Simulation summary

| compound | theory | remark | defect segregation energy with respect to bulk TaN (negative = bound) [eV] |
|---|---|---|---|
| diffusion of the pair of substitutional Cu and a vacancy on Ta sites along the (11-22) twin boundary in WC-type TaN | RPBE | not checked against measurements; not relaxed in its magnetic state | -3.33 |